Computed values

Compound, Space group, System, Method, Remark, Net spin on the atom (in its Voronoi cell) [electrons]
monoclinic HfO2, -, "Al–S defect pair (Al_Hf–S_O), charge 0, spin 1/2, on the O site with 3 Hf at a mean 2.08 Å, about C1 symmetry, nucleus: Hf with 7 O at 2.04 to 2.27 Å, 3.53 Å from the atom with the most spin", DD-PBE0 on HSE06 geometries, this charge is never the stable one, -0.002
4H-SiC, P63mc, "vanadium (V, which isn't a vacancy) on Si's site next to interstitial H, 4H polytype, charge 0, spin 1, on the quasi-cubic site of Si, about Cs symmetry, nucleus: Si with 4 C at 1.84 to 1.93 Å, 2.73 Å from the atom with the most spin, mean of 2 alike", r²SCAN on HSE06 geometries, -, 0.017
monoclinic ZrO2, "P2_1/c, no. 14", "C–Y defect pair (C_O–Y_Zr), charge +2, spin 1/2, on the O site with 3 Zr at a mean 2.09 Å, about C1 symmetry, nucleus: C with 2 O at 1.37 to 1.40 Å, 2 Zr at 2.31 to 2.54 Å and 1 Y at 2.67 Å, part of the defect and with the most spin", r²SCAN on HSE06 geometries, -, 0.508
Si, -, "vacancy–Li defect pair (V_Si–Li_i), charge +1, spin 1, about C3v symmetry, nucleus: Si with 4 Si at 2.35 to 2.39 Å, 6.68 Å from the atom with the most spin, mean of 3 alike", r²SCAN on HSE06 geometries, -, -0.011
alpha-Al2O3, -, "C–Y defect pair (C_Al–Y_Al), charge 0, spin 1/2, about C1 symmetry, nucleus: Al with 6 O at 1.78 to 2.18 Å, 3.16 Å from the atom with the most spin, mean of 2 alike", PBEsol on HSE06 geometries, -, 0.009
alpha-quartz SiO2, P3221, "Al on Si's site next to Hf on Si's site, charge 0, spin 1/2, about C1 symmetry, nucleus: Si with 4 O at 1.60 to 1.62 Å, 3.48 Å from the atom with the most spin", PBEsol on HSE06 geometries, "HSE06, which gave the structure, may spread the hole too far", 0.000